First-principles data

Within MACE-MPA-0 (machine-learned potential), tetragonal In$_2$GaP$_2$As in I$\bar{4}$m2, No. 119 is found to have a formation energy of -0.27 eV per atom.

tetragonal Bi$_3$Ta$_2$N$_3$O$_4$ in I$\bar{4}$m2, No. 119 was studied in PW91 (remark: doubtful: it includes the strain energy of another functional's geometry), where its formation energy equals -0.95 eV per atom.

monoclinic MnSb$_2$F$_8$ in P2$_1$/c, No. 14 was studied in PBE+U, where its formation energy equals -2.73 eV per atom.

monoclinic Co$_3$PtNi$_8$ in C2/m, No. 12 was studied in PBE (remark: doubtful: it includes the strain energy of another functional's geometry), where its formation energy equals 0.01 eV per atom.